Simulation summary

r2SCAN+rVV10 gives a stack of MoSe2, MoSe2 and WSe2 (bottom to top) in AbA BaB AbA stacking (sites lettered from the bottom, anions in capitals, strained to a common lattice) (remark: not checked against measurements) a unit cell length a of 3.303 Å, an in-plane biaxial strain of the MoSe2 layer of 0.01 %, an in-plane biaxial strain of the WSe2 layer of -0.02 %, an interlayer binding energy Eb per interface of 22.09 meV/Å^2, an electrostatic potential jump from the vacuum below to the vacuum above of 35.2 mV and a P_2D (out of plane, positive upward) of 0.312 pC/m. r2SCAN+rVV10 predicts that 4L-WS2 (AbA/BcB/CaC/BcB) (sites lettered from the bottom, anions in capitals) has an a (constrained to the monolayer lattice constant aML) of 3.173 Å, an electrostatic potential jump from the vacuum below to the vacuum above of -54.7 mV and a P_2D (out of plane, positive upward) of -0.484 pC/m. rev-vdW-DF2 gives an antiparallel bilayer of HfSe2 sliding from AbC AcB to AbC BaC stacking (at -2% biaxial strain, sites lettered from the bottom, anions in capitals) (remark: not checked against measurements) a lattice const. (fixed to the 1L value at this strain) of 3.659 Å, a C11 component of the monolayer's 2D stiffness tensor of 81.8 N/m and a C12 component of the monolayer's 2D stiffness tensor of 17.9 N/m. r2SCAN+rVV10 predicts that a 5-layer stack of MoS2 in AbA CaC AbA CaC AcA stacking (sites lettered from the bottom, anions in capitals) has an a (constrained to the monolayer lattice constant aML) of 3.171 Å. r2SCAN+rVV10 predicts that single-layer α-In2Se3 (at -2% biaxial strain, relaxed from a polar start, fourfold metal below and sixfold above) (remark: not checked against measurements; another form is lower than the polar one) has a unit cell length a of 3.950 Å, a thickness measured from the bottom atomic plane to the top atomic plane of 6.85 Å, a height of the middle anion above the metals' mean of 0.398 Å, a P_2D (out of plane, positive upward) of -12.31 pC/m, a vacuum-to-vacuum electrostatic potential step (top minus bottom) of -1.391 V and a mean in-plane 2D stress (positive if tensile) of -2.27 N/m. rev-vdW-DF2 gives a 5-layer stack of WSe2 in AbA CaC BcB CaC AbA stacking (sites lettered from the bottom, anions in capitals) (remark: not checked against measurements) an a (constrained to the monolayer lattice constant aML) of 3.299 Å, an interlayer binding energy Eb per interface of 22.47 meV/Å^2, an electrostatic potential jump from the vacuum below to the vacuum above of 0.0 mV and a P_2D (out of plane, positive upward) of 0.000 pC/m. optB86b-vdW predicts that a 5-layer stack of BN in Ab Ca Bc Ca Ac stacking (sites lettered from the bottom, anions in capitals) (remark: not checked against measurements) has an a (constrained to the monolayer lattice constant aML) of 2.510 Å, an interlayer binding energy Eb per interface of 25.49 meV/Å^2, an electrostatic potential jump from the vacuum below to the vacuum above of -141.7 mV and a P_2D (out of plane, positive upward) of -1.255 pC/m. optB86b-vdW gives a stack of MoS2, WS2 and WS2 (bottom to top) in AbA BcB CaC stacking (sites lettered from the bottom, anions in capitals, strained to a common lattice) (remark: not checked against measurements) a unit cell length a of 3.166 Å, an interlayer binding energy Eb per interface of 24.98 meV/Å^2, an electrostatic potential jump from the vacuum below to the vacuum above of -79.6 mV and a P_2D (out of plane, positive upward) of -0.705 pC/m. r2SCAN+rVV10 gives a 3-layer stack of GaS in AbbA BccB CaaC stacking (sites lettered from the bottom, anions in capitals) an a (constrained to the monolayer lattice constant aML) of 3.576 Å. rev-vdW-DF2 gives a 0°-aligned H-MoTe2 bilayer undergoing interlayer slip from AbA BcB to AbA CaC (at +1% biaxial strain, sites lettered from the bottom, anions in capitals) (remark: not checked against measurements) a lattice const. (fixed to the 1L value at this strain) of 3.558 Å, a change in the electrostatic potential step (top vacuum minus bottom vacuum) of 127.1 mV, a switchable 2D polarization (half the absolute change in out-of-plane dipole moment per unit area) of 0.563 pC/m, a C11 component of the monolayer's 2D stiffness tensor of 81.9 N/m and a C12 component of the monolayer's 2D stiffness tensor of 18.7 N/m. r2SCAN+rVV10 gives a bilayer of α-In2Se3-type Ga2Se3 (fourfold side down) on α-In2Se3-type Ga2Se3 (fourfold side up) sliding from AcBbA BcCaB to AcBbA CaAbC stacking (sites lettered from the bottom, anions in capitals) (remark: not checked against measurements) an a (constrained to the monolayer lattice constant aML) of 3.776 Å, a magnitude of the electrostatic potential step across a lone α-In2Se3-type Ga2Se3 layer on this lattice of 1.285 V, a change in the electrostatic potential step (top vacuum minus bottom vacuum) of 32.1 mV, a switchable 2D polarization (half the absolute change in out-of-plane dipole moment per unit area) of 0.142 pC/m, an interlayer E_bind of 15.53 meV/Å^2 and a C11 component of the monolayer's 2D stiffness tensor of 100.3 N/m. DFT-LDA gives MoSe2 (5 ML, layer sequence AbA CaC AbA CaC AbA) (sites lettered from the bottom, anions in capitals) (remark: not checked against measurements) an a (constrained to the monolayer lattice constant aML) of 3.244 Å, an electrostatic potential jump from the vacuum below to the vacuum above of 0.0 mV and a P_2D (out of plane, positive upward) of 0.000 pC/m. optB86b-vdW gives a 3-layer stack of InSe in AbbA CaaC AbbA stacking (sites lettered from the bottom, anions in capitals) (remark: not checked against measurements) an a (constrained to the monolayer lattice constant aML) of 4.022 Å, an interlayer binding energy Eb per interface of 18.83 meV/Å^2, an electrostatic potential jump from the vacuum below to the vacuum above of 0.0 mV and a P_2D (out of plane, positive upward) of 0.000 pC/m.